DFT-HSE06 run on F on O's site in amorphous In-Ga-Zn oxide (In:Ga:Zn = 3:1:1) (remark: a learned potential made the glass; not checked against measurements; a lower hop is often missed; one hop doesn't show how mobile it is) finished: σ(Ea) over sites, lowest single hop of F, q = +1 = 0.70 eV